Calculated properties

Q: What does r2SCAN+rVV10 give for a Nb-on-Cd substitution in wurtzite cadmium selenide (remark: the spin is unsure)?
A: The number of unpaired spins in charge state +3 is 0.0, the number of unpaired spins in charge state +2 is 1, the number of unpaired spins in charge state +1 is 2, the m_loc(Nb), q = +2, PAW-sphere projection is 0.74 Bohr magnetons and the m_loc(Nb), q = +1, PAW-sphere projection is 1.43 Bohr magnetons.

Q: What does r2SCAN+rVV10//rev-vdW-DF2 give for the reaction HCl* → Cl* + H* on Ni-terminated δ-Ni2Si(100) (axes b < a < c) precovered with 3.8 SiCl per nm² (slab cell with a surface area of 1.05 nm²) (remark: the same calculation in rev-vdW-DF2 missed its lab check on clean surfaces' barriers)?
A: The activation energy from the adsorbed reactant is 0.10 eV and the reverse activation energy relative to the separately adsorbed products is 0.93 eV.

Task: estimate the RPBE//rev-vdW-DF2 result for the reaction ScCp2Cl* → Sc(cyclo[CCHCHCHCH])CpCl* + H* on Sc/Si-terminated ScSi(010) (axes c < a < b).
Answer: activation energy from the adsorbed reactant 0.74 eV and TS energy vs. gas-phase reactant 0.08 eV

Task: estimate the PBEsol result for the band of the bend of OH bonded to In and Zn (the lower in wavenumber of 2 such; one mode per cell) at the reacting site before the step O-H* + O-SiH2(NEt2)* → (O)2SiH2* + HNEt2 (earlier: SiH2(NEt2)2 binds at O-H and loses NEt2 as HNEt2) on a-InGaZnO4 terminated by OH at an areal density of 6.9 nm⁻² (1.2 nm² per periodic cell) (remark: not checked against measurements; one small patch, and a learned potential made the glass; less sure, as it couples to atoms that were held).
Answer: out-of-plane IR intensity per cell 13 km/mol

Q: What does r2SCAN give for Mn substituting for Co at the coincidence interface of B20 CoSi(001) with O-terminated α-quartz SiO2(0001) (substituting for Co 1.3 Å from the interface plane, one solute atom per 1.54 nm², matched at 8:7 surface cells, rotated by 0°, SiO2 strained by 2.9% and 1.8%) (remark: not checked against measurements; an idealized interface, with no sites tried inside the SiO2; the partner has distorted; r2SCAN probably overstates its magnetism; the host has moments that may be an artifact; the interface was relaxed in a higher electronic state)?
A: The ΔE_seg from a substitutional site in bulk CoSi (negative = attractive) is -1.11 eV.

Task: estimate the harmonic transition-state theory on RPBE//rev-vdW-DF2 result for the surface reaction Mo(N(CH3)2)4(ads) → Mo(CH3NCH2)(N(CH3)2)3(ads) + H(ads) on Mo(321) at a preadsorbed Si coverage of 5.4 nm⁻² (slab cell with a surface area of 1.67 nm²) (remark: may be too fast, as any rise to the separated fragments isn't counted).
Answer: common logarithm of the reaction probability per molecule striking the surface from the gas at 300 °C -13.5

Q: What does LAK on r2SCAN geometries give for an O atom (bonded to 1 In and 2 Ga; 3.48 Å from the defect) at an O vacancy (charge 0; the missing O was bonded to 1 In, 1 Ga and 2 Zn; nearest metals Zn at 1.7 Å, In at 1.7 Å, Zn at 1.8 Å, Ga at 2.4 Å and Ga at 3.6 Å) in a-InGaZnO (In:Ga:Zn = 1:4:1) (remark: such values missed their lab check; a learned potential made the glass)?
A: The ¹⁷O QCC (C_Q) is 5.01 MHz.

Task: estimate the harmonic transition-state theory on r2SCAN+rVV10//rev-vdW-DF2 result for the reaction Ti(N(CH3)2)2Cl* → Ti(N(CH3)2)2* + Cl* on Si/Ti-terminated Ti5Si3(0001) (remark: the same calculation in rev-vdW-DF2 missed its lab check on barriers; run without spin, with rev-vdW-DF2's change with spin added; the program warned about an electronic state).
Answer: log10 of the forward rate coefficient in s⁻¹ at 200 °C 7.5, log10 of the forward rate coefficient in s⁻¹ at 300 °C 8.5, log10 of the forward rate coefficient in s⁻¹ at 400 °C 9.1 and log10 of the reverse reaction rate per site in s⁻¹ at unit coverages and 300 °C 4.5